First-principles data

Calculations on Al:Hf0.5Zr0.5O2, tetragonal P42/nmc, 6.25% cation-site substitution with 1.56% compensating and 1.56% additional uncompensated O-site vacancies (stress-free, one quasi-random Hf15Zr15Al2O62 cell) with HSE (remark: the same calculation in r2SCAN+rVV10 missed its lab check; the tetragonal cell is distorted, and is tetragonal only on average; the cell is held, and may deform if free; linear only in small fields; functionals disagree widely) yield a tr(ε^S)/3 (static, relative) of 43.0, a smallest principal value of ε_r^S (static) of 19.4, an intermediate principal component of the static permittivity tensor (clamped) of 47.1 and a highest principal component of the static clamped-strain permittivity of 62.5. With r²SCAN, we obtain for Mg-W co-doped m-ZrO2 (P21/c), 3.12 cat% Mg and 3.12 cat% W (stress-free, one quasi-random Zr30MgWO64 cell) a tr(ε^S)/3 (static, relative) of 20.6, a smallest principal value of ε_r^S (static) of 16.8, an intermediate principal component of the static permittivity tensor (clamped) of 21.6 and a highest principal component of the static clamped-strain permittivity of 23.4. With HSE, we obtain for ZrO2 in the monoclinic P21/c phase, Ta substituting on 12.5% of cation sites and N on 6.25% of anion sites (stress-free, one quasi-random Zr28Ta4O60N4 cell) a tr(ε^S)/3 (static, relative) of 20.5, a smallest principal value of ε_r^S (static) of 16.9, an intermediate principal component of the static permittivity tensor (clamped) of 21.9 and a highest principal component of the static clamped-strain permittivity of 22.7. Calculations on monoclinic (P21/c) Hf0.5Zr0.5O2 with Mg on 6.25% of the cation sites and compensating vacancies on 3.12% of the O sites (clamped to the polar phase's (111) plane at 0% biaxial strain, in its own lowest orientation, one quasi-random Hf15Zr15Mg2O62 cell) with r²SCAN (remark: not checked against measurements; the monoclinic phase is strongly distorted) yield a tr(ε^S)/3 (static, relative) of 25.6, a static out-of-plane κ at fixed strain, long axis ≈55° and twofold axis ≈55° from the film normal, normal within its acute angle of 22.4, a ⟨ε_∞⟩ of 4.57, a smallest principal value of ε_r^S (static) of 16.8, an intermediate principal component of the static permittivity tensor (clamped) of 23.6 and a highest principal component of the static clamped-strain permittivity of 36.3.